First-principles data

formula, space group, system, method, remark, result
barium iodide BaI4, P-1, -, r2SCAN+D3(BJ)-ATM, doubtful, direction-averaged hole mass mh (harmonic mean) 1.310 m₀
WSSe, Pnnm, "freestanding sheet, 1 layer", r2SCAN+D3(BJ), -, direction-averaged hole mass mh (harmonic mean) 0.409 m₀
CdMg2Se2Te, Cmc2_1, -, r²SCAN, -, direction-averaged hole mass mh (harmonic mean) 0.537 m₀
BaHfS3, Cmcm, -, HSE06, doubtful, direction-averaged hole mass mh (harmonic mean) 0.503 m₀
rubidium palladium hydride Rb2PdH4, I4/mmm, -, HISS, doubtful, direction-averaged hole mass mh (harmonic mean) 8.746 m₀
HfK2H2F4, Amm2, -, optB86b-vdW, doubtful, direction-averaged hole mass mh (harmonic mean) 3.198 m₀
magnesium cadmium hafnium nitride MgCd2Hf3N6, P31m, -, HSE06, -, direction-averaged hole mass mh (harmonic mean) 0.451 m₀; mixing enthalpy with respect to P3m1 MgHfN2 and P3m1 CdHfN2 0.027 meV/atom
In4Au4Te7Se, Cm, -, LDA, -, direction-averaged hole mass mh (harmonic mean) 0.425 m₀
TaYN2O, Pmc2_1, -, HSE06, -, direction-averaged hole mass mh (harmonic mean) 0.870 m₀; polycrystalline shear modulus in the Voigt-Reuss-Hill approximation 74.02 GPa; isotropic Young's modulus in the Voigt–Reuss–Hill (VRH) scheme 195.8 GPa; VRH Poisson's ratio 0.323; longitudinal sound speed in the polycrystalline material 5.926 km s⁻¹; shear sound speed (polycrystalline) 3.033 km s⁻¹
RbCdInBr6, P312, -, r²SCAN, doubtful, direction-averaged hole mass mh (harmonic mean) 2.336 m₀
HgZn3S2Se2, C2, -, PBEsol, -, direction-averaged hole mass mh (harmonic mean) 0.238 m₀; polycrystalline shear modulus in the Voigt-Reuss-Hill approximation 26.30 GPa; isotropic Young's modulus in the Voigt–Reuss–Hill (VRH) scheme 69.80 GPa; max. Γ phonon freq. (computed cell) 310.7 1/cm; mixing enthalpy with respect to I-42d Hg2SSe and I-42d Zn2SSe 8.685 meV/atom; VRH Poisson's ratio 0.327
Al2AsN, Cm, -, PBEsol, doubtful, direction-averaged hole mass mh (harmonic mean) 0.586 m₀
In2Al3GaAs4Sb2, P1, -, r2SCAN+rVV10, -, direction-averaged hole mass mh (harmonic mean) 0.164 m₀; mixing enthalpy with respect to Cm InAl2As2Sb and Cm InGa2As2Sb -2.525 meV/atom
Sr2AlGeP, P21/m, -, r²SCAN, -, direction-averaged hole mass mh (harmonic mean) 0.227 m₀
Al3PAs2, C2, -, LDA, -, direction-averaged hole mass mh (harmonic mean) 0.263 m₀
lithium lutetium telluride LiLuTe2, P-3m1, -, r²SCAN, -, direction-averaged hole mass mh (harmonic mean) 0.315 m₀